Simulation summary

NiSn<sub>2</sub>Pb<sub>2</sub> (Immm, No. 71)
functional: HSE
theoretical electronic band gap: 0.0 eV

LaCo<sub>2</sub>BGe (I4mm, No. 107)
functional: r²SCAN-L
theoretical electronic band gap: 0.0 eV